Calculations on an In atom (with a share of the trapped electrons; neighbours O at 2.07, 2.12 and 2.23 Å; nearest metal Ga at 2.67 Å; 1.41 Å from the defect) at an O vacancy (charge 0; the missing O was bonded to 1 In, 1 Ga and 1 Zn; nearest metals In at 1.4 Å, Ga at 1.4 Å, Zn at 2.6 Å, Zn at 3.4 Å and Zn at 3.5 Å) in InGaZnO₄ in a low-density amorphous state at 5.24 g/cm³ with HSE06 ΔSCF on r2SCAN geometries (remark: not checked against measurements; a learned potential made the glass) yield an In 3d core-level binding energy shift relative to the In average in the defect-free film of 0.05 eV.

Calculations on the aqueous conversion of [Hg(C2H5NO2)(OH)]⁺ (distorted T-shaped, singlet, ligand bound by 1 amine N and 1 carboxyl O, protonated at carboxyl O) to [Hg(C2H5NO2)(OH)]⁺ (linear, singlet, ligand bound by 1 carboxyl O, protonated at amine N) (ligand, in any protonation state: glycinate) with PBE0-D3(BJ)/SMD//B3LYP-D4 with no outer waters (remark: not checked against measurements) yield a ΔG⦵ at 25 °C of 1.5 kJ/mol.

With PBE0-D3(BJ)/SMD//B3LYP-D4, we obtain for the aqueous cleavage of the Si-O bond of Si(OPO(OH)2)(OSiH3)2-OSiH3 (a cluster model of SiO2) by water (3 further explicit waters, in pure water, associative path) (remark: this method missed its lab check; in ωB97M-V/SMD it lies below a neighboring minimum, so is no barrier from that side) a Gibbs free energy of TS3 (H transfer) relative to the separated reactants at 25 °C of 31.0 kJ/mol.

With r2SCAN, we obtain for an O atom (bonded to 1 In and 2 Ga; 3.03 Å from the defect) at interstitial H (charge -1; as H on metal; nearest metals Ga at 1.6 Å, Ga at 2.1 Å, Zn at 2.9 Å, Ga at 3.2 Å and Ga at 3.2 Å) in amorphous mixed oxide of indium, gallium and zinc in the atomic proportions 2:1:2 (remark: such values missed their lab check; a learned potential made the glass; usually not the lowest form at this charge; the sign means little, as η is near 1) a ¹⁷O quadrupole coupling constant (C_Q) of 4.85 MHz and an asymmetry parameter η of the electric field gradient tensor of 0.90.

Calculations on a vacant O site at the 180° domain wall lying in the (010) plane of the polar o-phase (Pca2₁) of Hf₀.₅Zr₀.₅O₂ (tetragonal displacement pattern kept, polar layers unshifted, cations ordered on alternate (001) planes, +2 charge state, defect at (x, y, z) = (0.25, 0.25, 0.25) of the nonpolar parent cell, 4-fold O site, areal defect density 1/(53 Å²) on the wall) with PBEsol on r2SCAN+rVV10 geometries (remark: not checked against measurements; uncorrected for its images' field, which can attract the wall) yield an abs(E_domain 1 − E_domain 2) of the defect of 0.065 eV.

With r2SCAN molecular dynamics, we obtain for the recoil ejection of As from the surface of bare GaAs(110) surface (T = 0 K, cell area A = 1.35 nm², E_recoil = 7.916 eV, outward and ⊥ surface, outermost As bound to 3 substrate Ga atoms, single trajectory) a maximum restoring force on the As atom of 3.70 eV/Å, an As rise at F_max of 1.20 Å, a zenith angle of the direction of travel as the ejected As clears the surface of 56 deg, an in-plane kinetic energy of As on leaving the surface of 0.49 eV, a substrate kinetic energy as the arsenic atom escapes from the surface of 0.57 eV and a largest slab-atom displacement at the moment the ejected As comes clear of 0.92 Å.

With ωB97M-V//ωB97X-D3(BJ), we obtain for gaseous CoCl(CO)3 (name: tricarbonylchlorocobalt) (remark: a ground state's spin is unsure) a lowest-energy spin multiplicity of 3.

Calculations on the reaction SiH2* → SiH* + H* (decomposition of an adsorbed fragment; the group's H moves to a surface Si atom that is two bonds from its site) bridging the two atoms of one dimer (Si and Si) on otherwise clean Si(001)-2×1, strained by −1.5% in its plane (2.29 nm² cell) with transition-state theory on rev-vdW-DF2//r2SCAN+rVV10 (remark: r2SCAN+rVV10 missed its lab check on barriers; the path was followed in a higher electronic state) yield a lg(k/s⁻¹) at 400 °C of 6.0, a lg(k/s⁻¹) at 600 °C of 7.6, a lg(k/s⁻¹) at 800 °C of 8.6 and a lg(k/s⁻¹) at 1000 °C of 9.3.

With r2SCAN, we obtain for O_i defect in amorphous In-Ga-Zn oxide, cation ratio In:Ga:Zn = 1:2:1 (at a site where it rests at charge 0 as a peroxide ion, with O bonded to In at 2.11 Å, Zn at 2.11 Å, and O bonded to Ga at 1.85 Å, In at 2.32 Å) (remark: a learned potential made the glass; not checked against measurements, and a related check on crystals missed; one site in one model) a (2-/0) level relative to the valence band maximum of 0.62 eV.

Calculations on gaseous NbF (name: niobium monofluoride) with B2GP-PLYP-D3(BJ)//ωB97X-D3(BJ) (remark: not checked against measurements; an electronic state is unsure) yield an adiabatic ionisation potential (AIP) of 7.28 eV.

With HSE06 on r2SCAN geometries, we obtain for an In atom (bonded to 4 O; 3.44 Å from the defect) at an O vacancy holding one H (charge -1; as H on metal; the missing O was bonded to 3 In and 1 Zn; nearest metals Zn at 1.8 Å, In at 2.2 Å, In at 2.7 Å, In at 2.8 Å and In at 3.4 Å) in amorphous mixed oxide of indium, gallium and zinc in the atomic proportions 2:1:1 (remark: such values missed their lab check, which had only other elements; a learned potential made the glass; it may ionize in a larger cell; metals trap two of the electrons, and in HSE06 such forms are almost never as stable as charge +1) a ¹¹⁵In NQCC (C_Q) of -323 MHz.

Calculations on La1 Pt5 in P6/mmm (crystal structure from r2SCAN) with r2SCAN+SOC + Boltzmann transport with a constant relaxation time (remark: the same calculation in r2SCAN missed its lab check on Hall coefficients for a constant mean free path; so anisotropic that a polycrystal's value can lie far from the mean) yield an ordinary RH (B ∥ a, B → 0, 295 K) of 2.22 ×10⁻¹⁰ m³/C, a normal Hall coefficient at 295 K in a weak magnetic field parallel to c (negative for n-type conduction) of 2.67 ×10⁻¹⁰ m³/C and an ordinary Hall effect (OHE) coefficient averaged over orientations at 295 K (weak field, negative for electrons) of 2.37 ×10⁻¹⁰ m³/C.

Calculations on CsCl-type MgRh in Pm-3m with r2SCAN + Boltzmann transport (remark: this method missed its lab check) yield a ρph(295 K) of 4.22 μΩ cm, a ρph(373 K) of 5.43 μΩ cm and a ρph(673 K) of 10.2 μΩ cm.

Calculations on the aqueous cleavage of the Si-O bond of Si(OH)3-OH by NH2OH (by its O) (3 further explicit waters, etchant at 1 mol/L, an alternative to the lowest path found, associative path) with ωB97M-V/C-PCM//B3LYP-D4 (remark: this method missed its lab check; a structure keeps a stray imaginary mode) yield an activation free energy at 25 °C (largest rise from the reactants or any earlier minimum) of 76.9 kJ/mol.

With r2SCAN molecular dynamics, we obtain for a recoiling Si atom in SiGe in F-43m (bonded to 4 Ge, 144-atom cell at 0 K, kicked along [-1 -0.72 0.65], 11° from pointing at a bonded neighbour, on a line that passes 0.5 Å from the Ge atom 2.4 Å ahead) (remark: not checked against measurements) a threshold displacement energy for any permanent damage of 19.7 eV and an Ed (Frenkel defect, not necessarily of the primary knock-on atom) of 19.7 eV.

With ωB97X-D3(BJ), we obtain for gaseous YH3⁻ (doublet, anion of: yttrium trihydride) a distance between the central Y atom and a coordinating H atom of 2.049 Å and a H–Y–H angle of 109 deg.

With transition-state theory on rev-vdW-DF2//r2SCAN+rVV10, we obtain for the etch step *NH + HF(g) → F (on 1 Al) + *NH-H (HF splitting its H-F bond) on AlN(10-10), with one F on each top Al and one H on each top N (0.93 nm² cell) (remark: not checked against measurements) a base-10 logarithm of the reaction rate in s⁻¹ per unoccupied site, starting from the gaseous reactant at 1 Torr and 25 °C of -17.8, a base-10 logarithm of the reaction rate in s⁻¹ per unoccupied site, starting from the gaseous reactant at 1 Torr and 250 °C of -9.3, a base-10 logarithm of the reaction rate in s⁻¹ per unoccupied site, starting from the gaseous reactant at 1 Torr and 600 °C of -4.6, a log10 of the forward rate constant (s⁻¹) at 25 °C, starting from the adsorbed reactant of -15.2, a log10 of the forward rate constant (s⁻¹) at 250 °C, starting from the adsorbed reactant of -3.7 and a log10 of the forward rate constant (s⁻¹) at 600 °C, starting from the adsorbed reactant of 2.4.

Calculations on NbP in I41md with PBEsol on rescaled r2SCAN geometries (remark: not checked against measurements) yield a bulk ballistic conductance per unit area along [010] at room temperature of 0.0645 ×10¹⁵ S/m².

With HSE06-D3(BJ)//r2SCAN+rVV10 with a ωB97M-V cluster correction, we obtain for the etch step (*N)2(*NH)Si(OCH3) + HF(g) + H2O(g) → (*N)2(*NH)SiF + CH3OH(g) + H2O(g) (HF replacing OCH3, with H2O as the proton's relay) on β-Si₃N₄(0001) with 6.0 × 10¹⁴ NH₂/cm² and 6.0 × 10¹⁴ NH/cm² (1.50 nm² slab model) (remark: r2SCAN+rVV10 missed its lab check on barriers; a lower path may exist) a barrier height ΔE‡ above the adsorbed pre-reaction complex of 1.71 eV, a transition state energy ETS referenced to the free reactants of 0.51 eV and an Ea,rev (from adsorbed products) of 1.81 eV.

With ωB97M-V//PBE0-D3(BJ), we obtain for the gas-phase reaction SiF3(NEtMe) → SiF2(NEtMe) + F a ΔH_diss(298 K) of the bond of 679.7 kJ/mol, a Gibbs free energy change of the reaction at 298 K and 1 bar of 636 kJ/mol, a Gibbs free energy change of the reaction at 500 K and 1 bar of 606 kJ/mol and a Gibbs free energy change of the reaction at 700 K and 1 bar of 576 kJ/mol.

Calculations on O_i defect in amorphous In-Ga-Zn oxide, cation ratio In:Ga:Zn = 2:3:1 (at a site where it rests at charge 0 as a peroxide ion, with O bonded to Ga at 2.06 Å, Ga at 2.24 Å, In at 2.28 Å, and O bonded to In at 2.19 Å, In at 2.45 Å, Fermi level at the conduction band minimum, against ½O2) with r2SCAN (remark: a learned potential made the glass; not checked against measurements, and a related check on crystals missed; one site in one model) yield a formation energy of the defect in the 0 charge state of 0.05 eV and a formation energy of the defect in the -2 charge state of -0.91 eV.

With PBEsol, we obtain for Cu(111) with a quarter monolayer of S (remark: the added element's arrangement is assumed) a WF of 5.49 eV.

With r2SCAN+rVV10, we obtain for polar orthorhombic HfO₂ (space group 29) with cation-site Pb at 3.12% and compensating O vacancies on 1.56% of the O sublattice (fully relaxed, one Hf₃₁PbO₆₃ SQS, uniform shift-across (SA) switching path through Pbcm, O passing through the cation planes) a cell volume per cation at the saddle point of 32.47 Å³ and a calculated VBM–CBM gap (at the transition state) of 3.54 eV.

With ωB97M-V//ωB97X-D3(BJ), we obtain for the gas-phase dissociative electron attachment e⁻ + WO3 → WO2⁻ + O (remark: not checked against measurements) an Eth (thermochemical, 0 K) of 3.83 eV.